Simulation summary

## Al₃Co₂Fe₂Si (space group P4/mmm), 17% unlike-species pairs, P4/mmm ordering
r2SCAN results
remark: doubtful
density of states within about 0.4 eV of the Fermi level: 0.584 states/eV per atom
spin polarisation near the Fermi level: -65.73 %
largest spin moment on one atom: 0.629 μB

## Ru₄O₅ (space group Cmcm)
PBEsol results
density of states within about 0.4 eV of the Fermi level: 0.790 states/eV per atom

## Ag₂Sb₂MnSe₆ (space group C2/m)
r2SCAN results
density of states within about 0.4 eV of the Fermi level: 0.381 states/eV per atom
spin polarisation near the Fermi level: 35.20 %
largest spin moment on one atom: 4.283 μB

## Pt₉MnHf₂ (space group P4/mmm), nonmagnetic calculation
HSE06 results
density of states within about 0.4 eV of the Fermi level: 0.291 states/eV per atom

## yttrium disilicide (space group C2/c), at the lattice parameters of NpSi₂
MS-B86bl results
density of states within about 0.4 eV of the Fermi level: 0.429 states/eV per atom

## Rh₆Hf₇ (space group R3̄m)
OFR2 results
density of states within about 0.4 eV of the Fermi level: 0.812 states/eV per atom

## In₂AuAg₃MgCa (space group R3m), 17% unlike-species pairs, R3m ordering
PBEsol results
density of states within about 0.4 eV of the Fermi level: 0.323 states/eV per atom

## Al₃Ga₃N₄P₂ (space group P3m1), uniaxial strain ε = -1.5% along [112̄0]
r2SCAN results
density of states within about 0.4 eV of the Fermi level: 0.046 states/eV per atom
energy relative to the unstrained cell: 2.089 meV/atom
uniaxial stress, positive in tension: -3.330 GPa

## InSbSe₄ (space group P2/m)
HISS results
density of states within about 0.4 eV of the Fermi level: 0.385 states/eV per atom

## In₄Rh₂YLa (space group C2/m), P = 4.5 GPa
r2SCAN results
density of states within about 0.4 eV of the Fermi level: 0.459 states/eV per atom

## Ga7AlTe8 (space group P3m1), on the lattice of Ga7AlSe8
vdW-DF2 results
density of states within about 0.4 eV of the Fermi level: 0.044 states/eV per atom

## Hf₃VS₄Te₄ (space group P3m1), +3.6% shear, axes [112̄0] and [0001]
mBEEF results
remark: doubtful: the cells may differ in a second way, such as a distortion that only some of them made, so their differences needn't come from the stated change
density of states within about 0.4 eV of the Fermi level: 0.292 states/eV per atom
spin polarisation near the Fermi level: 28.71 %
largest spin moment on one atom: 1.725 μB

## Ta8GaP3 (space group P422)
LDA results
density of states within about 0.4 eV of the Fermi level: 0.581 states/eV per atom

## In₆AgCuNi₄ (space group P2/m), uniaxial strain ε = +2.4% along [100]
PBEsol results
density of states within about 0.4 eV of the Fermi level: 0.454 states/eV per atom
energy relative to the unstrained cell: 4.040 meV/atom
uniaxial stress, positive in tension: 2.754 GPa

## CsRbAg2Br6 (space group I-4m2)
PBEsol results
density of states within about 0.4 eV of the Fermi level: 0.257 states/eV per atom

## C₁₀Br₂₂ (space group P1̄), -1.6% (100) biaxial strain
PBEsol+D3 results
density of states within about 0.4 eV of the Fermi level: 0.162 states/eV per atom

## PdRu₃Hf₈ (space group P4/mmm)
HSE06 results
density of states within about 0.4 eV of the Fermi level: 0.681 states/eV per atom

## WNbTa₂Se₈ (space group Pmm2), +3% (010) biaxial strain
LDA results
density of states within about 0.4 eV of the Fermi level: 0.615 states/eV per atom

## SnTa₂Si₃C₆ (space group P1), at the lattice parameters of Ge₂SnSi₃C₆
HSEsol results
density of states within about 0.4 eV of the Fermi level: 0.172 states/eV per atom

## WTi2VO8 (space group P2/m)
LDA results
density of states within about 0.4 eV of the Fermi level: 0.461 states/eV per atom
spin polarisation near the Fermi level: 43.67 %
largest spin moment on one atom: 1.536 μB

## Ir₂PtCoGe₂Si₆ (space group Pm)
LDA results
density of states within about 0.4 eV of the Fermi level: 0.297 states/eV per atom

## La8Sb2Te4SeS (space group C2/m)
optB88-vdW results
density of states within about 0.4 eV of the Fermi level: 0.472 states/eV per atom

## Au₂Cr (space group I4/mmm), uniaxial strain ε = +2.4% along [001]
LDA results
density of states within about 0.4 eV of the Fermi level: 0.740 states/eV per atom
largest spin moment on one atom: 3.262 μB
orbital moment of the most magnetic element: -0.044 μB
energy relative to the unstrained cell: 3.872 meV/atom
uniaxial stress, positive in tension: 3.310 GPa

## C20H12N4NiS8 (space group P-1), at 2 GPa
r²SCAN+D3(BJ) results
density of states within about 0.4 eV of the Fermi level: 0.090 states/eV per atom
spin polarisation near the Fermi level: -14.83 %
largest spin moment on one atom: 0.259 μB

## Fe₂CaB₂ (space group I4/mmm)
HSE06 results
density of states within about 0.4 eV of the Fermi level: 0.329 states/eV per atom
largest spin moment on one atom: 1.675 μB

## BaMgInGa2 (space group F222)
vdW-DF2 results
density of states within about 0.4 eV of the Fermi level: 0.360 states/eV per atom

## In3NAs2 (space group P3m1), at 2 GPa
PBEsol results
density of states within about 0.4 eV of the Fermi level: 0.132 states/eV per atom

## Sr3Cu2Zn2As4 (space group P-3m1), +2.4% biaxial strain in the (0001) plane, other dimensions held
PBEsol results
density of states within about 0.4 eV of the Fermi level: 0.062 states/eV per atom
energy relative to the unstrained cell: 12.62 meV/atom
mean in-plane stress, positive in tension: 3.751 GPa

## Pd₁₈Ta₂InCd₃ (space group I4mm)
r2SCAN results
density of states within about 0.4 eV of the Fermi level: 0.578 states/eV per atom

## ZnPdLa (space group Pnma), uniaxial strain ε = -1% along [001]
BEEF-vdW results
density of states within about 0.4 eV of the Fermi level: 0.698 states/eV per atom

## MoNbTi₂S₈ (space group Pmm2)
PBEsol results
density of states within about 0.4 eV of the Fermi level: 0.500 states/eV per atom

## HfSnTe4 (space group P-3m1)
HSE06+D3(BJ) results
density of states within about 0.4 eV of the Fermi level: 0.172 states/eV per atom